Simulation summary

zinc-blende ZnTe, substitutional molybdenum impurity at the zinc site, 1 in 16
functional: SOGGA
calculated largest energy gap near the Fermi level: 0.996 eV
calculated highest occupied to lowest unoccupied eigenvalue gap: 0.342 eV
measured: undoped ZnTe (cubic, F-43m): band gap = 2.2 eV (298 K)

HfNi7As2 (space group I4/mmm), (100) surface, 7.4 Å film
functional: PET-OMAD-S (machine-learned potential)
specific surface energy: 1.62 J m⁻²

(001) Fe4PdNi7 surface (space group P-1), 12.3 Å film
functional: PBEsol
specific surface energy: 2.50 J m⁻²

Ta5NbRh2 (space group P-4m2)
functional: HSE06
density of electronic states g(E) within roughly 0.4 eV on either side of the Fermi level: 0.453 states/eV per atom